DFT results

As2SSe2 (space group R-3m), +1.2% uniaxial strain along [11-20]; HSE06+D3; V/N 22 Å^3/atom
Au5Al (space group P4/mmm), +0.8% biaxial strain in the (001) plane; SevenNet-l3i5 (machine-learned potential); E(ε) − E(0) 0.510 meV per atom; mean in-plane normal stress in the tension-positive convention 0.594 GPa
CdPbTeO6 (space group P312), on the lattice of MnPbTeO6; MS-B86bl; electronic density of states near the Fermi level (within about 0.2 eV) 0.446 states/eV per atom
YFeIrSi2 (space group I-4m2), +1% biaxial strain in the (001) plane; MACE-MPA-0 (machine-learned potential); V/N 16 Å^3/atom
AgMnInTe3 (space group Cm), spins up-up-down; HSE; net magnetization 0.3 μB per atom
C6F4I2 (space group P2_1/c), at 1.5 GPa; HSE06+D3; calculated Eg (direct) 4.037 eV
NaHSe (space group P21/m); GGA-PBEsol; calculated Eg (direct) 2.345 eV
Co5Pt4Ni (space group P3m1); MS-B86bl (remark: doubtful: it includes the strain energy of another functional's geometry); heat of formation 0.0 eV per atom
cubic double perovskite strontium aluminum niobate; HSE; V/N 12 Å^3/atom
Ti4AlGeC2 (space group P-6m2); HSE; lowest zone-center optical phonon frequency (negative if imaginary) 106.4 cm⁻¹
KAg2PCl6 (space group R3), +1% biaxial strain in the (0001) plane; HSE; V/N 32 Å^3/atom
δ-Pd2Al3 (space group P-3m1); PET-OMat-S (machine-learned potential); isotropic shear modulus μ (Hill approximation) 61.75 GPa; aggregate Young's modulus Y (VRH) 159.2 GPa; elastic stiffness constant C11 200.7 GPa; elastic stiffness constant C12 87.95 GPa; elastic stiffness constant C13 77.48 GPa; elastic stiffness constant C33 245.0 GPa
FeAlSn (space group I4mm), +2.25% biaxial strain in the (001) plane, other dimensions held; GGA-PBEsol; mean nearest-neighbor separation 2.646 angstrom; min. Fe–1NN distance 2.650 angstrom; longest Fe bond length in the first coordination shell 3.350 angstrom
La6GeTe3S2 (space group C2/m), +2.4% uniaxial strain along [010]; r²SCAN; longest La bond length in the first coordination shell 3.297 angstrom; mean transverse strain ε_trans -0.730 %
ScTaC2 (space group Pmmn), -2% uniaxial strain along [100]; r²SCAN; length of lattice vector a 3.139 angstrom; b-axis length 4.541 angstrom; unit cell dimension c 6.509 angstrom; density ρ 8.946 g/cm³; mean nearest-neighbor separation 2.212 angstrom; min. Sc–1NN distance 2.274 angstrom
Zr4RhCo3 (space group P4/mmm); r²SCAN; density ρ 8.230 g/cm³; mean nearest-neighbor separation 2.752 angstrom; length of lattice vector a 3.161 angstrom; unit cell dimension c 13.01 angstrom; d_avg (Zr site to first-shell neighbours) 2.889 angstrom
CsRbMnCl4Br2 (space group I-4m2), on the lattice of CsKMnCl4Br2; HSE; net magnetization 0.3 μB per atom
TlInCl6 (space group C2), -1.2% biaxial strain in the (001) plane; M05; calculated Eg (direct) 5.022 eV
elemental tin (Sn) (space group Cmcm); DFT-LDA; electronic density of states near the Fermi level (within about 0.4 eV) 0.104 states/eV per atom
Be2Zn5S7 (space group R3m), +3% biaxial strain in the (0001) plane; r2SCAN+rVV10; conduction-band effective mass 0.25 mₑ
Ca2ReRh3 (space group R-3m); r²SCAN; electronic density of states near the Fermi level (within about 0.2 eV) 0.477 states/eV per atom
FeCo8 (space group I4/mmm), -1% uniaxial strain along [110]; GGA-PBEsol; length of lattice vector a 7.359 angstrom; unit cell dimension c 3.487 angstrom; density ρ 9.275 g/cm³; mean nearest-neighbor separation 2.426 angstrom; min. Co–1NN distance 2.416 angstrom; longest Co bond length in the first coordination shell 2.486 angstrom
HfSnSe4 (space group C2/m); rev-vdW-DF2 (remark: doubtful); electronic density of states near the Fermi level (within about 0.2 eV) 0.331 states/eV per atom
CaMgNiGa2 (space group P4/mmm), at 3 GPa; HSE; calculated band gap 0.0 eV